Formula & Space group & System & experiment & Functional & Remark & Average electron effective mass [mₑ] \\
\hline
Li₄H₁₆PN₃C₄O₁₂ & P1 & - & - & r2SCAN+D3(BJ) & - & 0.74 \\
Sr2CaHf3O9 & Pm & - & - & vdW-DF3-opt2 & - & 0.71 \\
SrGe2I6 & C2/m & +2% biaxial strain in the (001) plane, other dimensions held & - & LDA & - & 0.45 \\
C4H5N3O2 & P1 & +2% uniaxial strain along [010] & - & r2SCAN & doubtful & 3.40 \\
SiO₂ (silicon dioxide) & P1 & +2% uniaxial strain parallel to [100] & SiO2 (amorphous): electron mass 0.5 m_e (film, tunnelling effective mass, thermally grown thin oxide, Fowler-Nordheim tunnelling) & PBEsol & doubtful: it relaxed to a cell whose proportions differ from the given one's by over 8% & 0.59 \\
W₂Se₃Te & P6̄m2 & - & - & PBEsol & doubtful & 0.46 \\
AlSb (aluminium antimonide) & - & - & electron mass 0.3 m_e (approximate) & PBEsol & - & 0.32 \\
octahydridosilsesquioxane (Si₂O₃H₂) & R3̄ & - & - & rev-vdW-DF2 & - & 1.25 \\
MoWO₆ & - & nanosheet, biaxial strain ε∥ = +0.8% & - & PBEsol & - & 0.53 \\
C₂N₂Te & Cmce & - & - & mTASK & - & 0.88 \\
C14H8S2 & P21/c & - & - & optB88-vdW & - & 2.06 \\
corundum-type Ta₂Mg₄O₉ & - & - & - & r2SCAN & - & 1.25 \\
Y4S3O4 & Amm2 & - & - & vdW-DF-cx & - & 0.37 \\
carbon dioxide-I & - & +3% uniaxial strain parallel to [110] & - & HLE17 & - & 0.82 \\
CaZrSe₃ (calcium zirconium selenide) & Pnma & - & - & GLLB-SC & - & 0.58 \\
C6H7N3O3 & P21/c & -0.8% biaxial strain in the (001) plane & - & HSE06+D3(BJ) & - & 3.47 \\
AlSrGeH & P3m1 & +2% (101̄0) biaxial strain, out-of-plane dimension fixed & - & MS2 & - & 0.26 \\
FeCaSrH₆ & F4̄3m & - & - & SCAN & - & 1.20 \\
YNaCl₂Br₂ & R3m & - & - & r2SCAN & - & 1.70 \\
CH₆N₄O₄ & P2₁/c & under an applied pressure of 4 GPa & - & r2SCAN+D3(BJ) & doubtful & 3.91 \\
ScAsO3 & R3m & - & - & mTASK & - & 2.22 \\
CaBi2TiO6 & R3 & at 4 GPa & - & HSE06 & - & 0.89 \\
CdAg₃KC₆N₆ & P312 & - & - & PBEsol & doubtful: it relaxed to a cell whose proportions differ from the given one's by over 8% & 0.50 \\
C₁₀H₆I₂N₂O₄ & P1̄ & - & - & mBEEF & doubtful & 5.72 \\